Calculated properties

At the rev-vdW-DF2//r²SCAN+rVV10 level, the reaction SiCl2(g) → SiCl2* (addition to dangling bonds; the Si atom bridges the two sites) at the two atoms of one dimer (bare Ge and bare Ge) on clean Si(001)-2×1 (2.36 nm² cell) (remark: not checked against measurements) shows a product energy referenced to the separated reactants of -1.74 eV.
At the ωB97M-V//ωB97X-D3(BJ) level, the gas-phase dissociation GeH2Et2⁺ → GeHEt2⁺ + H (remark: not checked against measurements) shows an energy of dissociation at 0 K of 1.14 eV.
At the ωB97X-D3(BJ) level, gaseous Zr(NH2)3⁻ (singlet, anion of: triamidozirconium) shows a min. Zr-N distance (centre to ligand) of 2.071 angstrom, a longest Zr–N distance from the central atom to a ligand of 2.076 angstrom, a minimum bond angle θ(N–Zr–N) of 114 deg and a largest N–Zr–N bond angle of 127 deg.
At the rev-vdW-DF2 level, Al(CH3CH(CH2)CH3)2(acac) adsorbed on Al/Ir-terminated IrAl(110) (acac: acetylacetonate) shows an intramolecular C–H bond length of the adsorbed species of 1.17 angstrom, a longest Al–O bond in the adsorbed species of 1.88 angstrom and a longest C–O bond in the adsorbed species of 1.47 angstrom.
At the rev-vdW-DF2//r²SCAN+rVV10 level, the reaction La-O-H* + HfCl4 → La-O-HfCl3* + HCl (next cycle's ligand exchange; following O-H* + LaCp3 → O-La(C5H5)2* + CpH and then O-La(C5H5)2* + H2O → O-La(C5H5)(OH)* + CpH and then O-La(C5H5)(OH)* + H2O → O-La(OH)2* + CpH; the grafted La is bonded to two O and two OH of the surface) on α-cristobalite SiO2(101) with 4.9 single silanols per nm² (1.63 nm² cell) (remark: not checked against measurements; the reference surface relaxed to a lower form) shows a ΔE_ads before reaction (negative if bound) of -2.28 eV and a reaction energy at the most stable site found, from separated reactants to separated products of -0.50 eV.
According to CCSD(T)//ωB97X-D3(BJ), the dissociative attachment of a free electron to GaClBr (gas phase, products GaBr⁻ and Cl) (remark: not checked against measurements) has a thermodynamic threshold (T = 0 K) of 1.70 eV.
At the HSE level, Tiᵢ migration in monoclinic hafnium dioxide (P2₁/c, No. 14) (path: the lowest for long-range travel along one line, charge +2) (remark: a change of spin could lower the barrier; not checked against measurements) shows a diffusion energy barrier of 2.84 eV, a pressure derivative of the migration barrier, dE_m/dP of 9.8 Å^3, a strain derivative of the migration barrier for biaxial strain in the (001) plane (tensile positive) of -49 meV/% and a dE_m/dε (uniaxial stress ∥ [100], tensile ε > 0) of -88 meV/%.
At the r²SCAN-D4//ωB97X-D3(BJ) level, the gas-phase dissociative ionization e⁻ + Zr(NMe2)2(OH) → Zr(NMe2)(OH)⁺ + NMe2 + 2 e⁻ (remark: not checked against measurements) shows a thermodynamic threshold (T = 0 K) of 9.39 eV.